DFT results

Compound & Symmetry & System & Method & Remark & Result \\
\hline
W2GeSi3 & Amm2 & (010) surface, 4.6 Å film & GGA-PBEsol & - & nearest-neighbor distance averaged over all atoms 2.551 Å; extent of the slab's atomic coordinates along the surface normal 3.083 Å; shortest nearest-neighbor distance 2.525 Å \\
(110)-oriented RhCoAl$_2$ surface & P4/mmm, tetragonal & 4.2 Å film & GGA-PBE & - & nearest-neighbor distance averaged over all atoms 2.474 Å; extent of the slab's atomic coordinates along the surface normal 2.241 Å; shortest nearest-neighbor distance 2.451 Å \\
Ni2AgSn & Fm-3m & (110) surface, 4.3 Å film & GGA-PBEsol & - & nearest-neighbor distance averaged over all atoms 2.579 Å; extent of the slab's atomic coordinates along the surface normal 2.875 Å; shortest nearest-neighbor distance 2.576 Å \\
(001)-oriented CrSi surface & P2$_1$3, cubic & 11.4 Å film & GGA-PBEsol & doubtful & nearest-neighbor distance averaged over all atoms 2.300 Å; extent of the slab's atomic coordinates along the surface normal 9.971 Å; shortest nearest-neighbor distance 2.207 Å \\
(11$\bar{2}$0)-oriented Co$_2$Pd surface & P$\bar{3}$m1, trigonal & 5.3 Å film & GGA-PBE & - & nearest-neighbor distance averaged over all atoms 2.415 Å; extent of the slab's atomic coordinates along the surface normal 4.199 Å; shortest nearest-neighbor distance 2.330 Å \\
GaAlSb2 & P3m1 & (11-20) surface, 8.8 Å film & GGA-PBE & - & nearest-neighbor distance averaged over all atoms 2.668 Å; extent of the slab's atomic coordinates along the surface normal 7.130 Å; shortest nearest-neighbor distance 2.649 Å \\
rock-salt CsF & Fm-3m & (110) surface, 12.6 Å film & GGA-PBEsol & - & nearest-neighbor distance averaged over all atoms 2.840 Å; extent of the slab's atomic coordinates along the surface normal 10.46 Å; shortest nearest-neighbor distance 2.805 Å \\
(100)-oriented C54 TiGe$_2$ surface & Fddd, orthorhombic & 3.8 Å film & GGA-PBEsol & - & nearest-neighbor distance averaged over all atoms 2.516 Å; extent of the slab's atomic coordinates along the surface normal 2.389 Å; shortest nearest-neighbor distance 2.442 Å \\
(10$\bar{1}$0)-oriented SiAl$_2$ surface & P$\bar{3}$m1, trigonal & 7.4 Å film & GGA-PBE & - & nearest-neighbor distance averaged over all atoms 2.683 Å; extent of the slab's atomic coordinates along the surface normal 6.502 Å; shortest nearest-neighbor distance 2.635 Å \\
In$_2$TeSe & C2/m, monoclinic & isolated sheet, 1 layer & r²SCAN+D3(BJ) & - & nearest-neighbor distance averaged over all atoms 2.732 Å; geometric thickness (center to center of the outermost atoms) 3.830 Å; unit cell dimension a 4.186 Å; lattice constant b 22.35 Å \\
(110)-oriented RuFe surface & Pm$\bar{3}$m, cubic & 6.3 Å film & GGA-PBE & - & nearest-neighbor distance averaged over all atoms 2.518 Å; extent of the slab's atomic coordinates along the surface normal 4.353 Å; shortest nearest-neighbor distance 2.467 Å \\
(11$\bar{2}$0)-oriented In$_2$AsP surface & P3m1, trigonal & 8.4 Å film & r²SCAN & - & nearest-neighbor distance averaged over all atoms 2.549 Å; extent of the slab's atomic coordinates along the surface normal 7.006 Å; shortest nearest-neighbor distance 2.498 Å \\
CdCl$_2$ & P$\bar{4}$m2, tetragonal & isolated sheet, 3 layers & r²SCAN+D3(BJ) & - & nearest-neighbor distance averaged over all atoms 2.481 Å \\
(10$\bar{1}$0)-oriented HfMoP surface & P$\bar{6}$2m, hexagonal & 6.0 Å film & GGA-PBE & - & nearest-neighbor distance averaged over all atoms 2.559 Å; extent of the slab's atomic coordinates along the surface normal 4.473 Å; shortest nearest-neighbor distance 2.417 Å \\
SnCuO$_2$ & P4mm, tetragonal & isolated sheet, 1 layer & PBE+D3(BJ) & - & nearest-neighbor distance averaged over all atoms 2.022 Å; geometric thickness (center to center of the outermost atoms) 1.558 Å; unit cell dimension a 3.821 Å \\
millerite (NiS) & - & (11$\bar{2}$0)-oriented surface, 4.7 Å film & GGA-PBEsol & - & nearest-neighbor distance averaged over all atoms 2.186 Å; extent of the slab's atomic coordinates along the surface normal 3.312 Å; shortest nearest-neighbor distance 2.184 Å \\